Computed values

Within Boltzmann equation in r2SCAN, W<sub>2</sub>LaSr<sub>2</sub>N<sub>6</sub> [I4/mmm] (temperature: 300) is found to have an average frequency-normalised phonon linewidth at 300 K (Boltzmann transport, r2SCAN) of 1.29 % and a coherence fraction κ<sub>C</sub>/(κ<sub>P</sub> + κ<sub>C</sub>) at 300 K from r2SCAN BTE calculations of 2.48 %.